Calculated properties

When CaIr2In7 (space group I4/mmm) is calculated with r²SCAN+rVV10+SOC, the E_form is -0.34 eV per atom. We ran DD-RSH-CAM on MgAl2Se4 (space group R-3m) and found that its calculated Eg is 2.56 eV.